DFT results

BiZrCa (space group P4/nmm)
functional: r2SCAN+rVV10
Zr quadrupolar coupling constant CQ (absolute value): 15.5 MHz
highest Zr NQR frequency: 4.64 MHz
EFG tensor eigenvalue Vzz for Bi: 4.34 ×10²¹ V/m²
ηQ(Bi): 0.00
Bi quadrupolar coupling constant CQ (absolute value): 44.3 MHz
highest Bi NQR frequency: 7.38 MHz

Ca₂SrSiO (space group P4/mmm)
functional: r²SCAN
Ca quadrupolar coupling constant CQ (absolute value): 4.14 MHz
highest Ca NQR frequency: 0.888 MHz
EFG tensor eigenvalue Vzz for Si: 1.76 ×10²¹ V/m²
ηQ(Si): 0.00
EFG tensor eigenvalue Vzz for O: -1.75 ×10²¹ V/m²
ηQ(O): 0.00